DFT results

## Ga6AsP4Sb (P1)
MACE-MPA-0 (machine-learned potential) results
isotropic aggregate V_P: 4.674 km/s
polycrystalline transverse sound velocity: 2.462 km/s
elastic Debye temperature θ_D: 290.4 K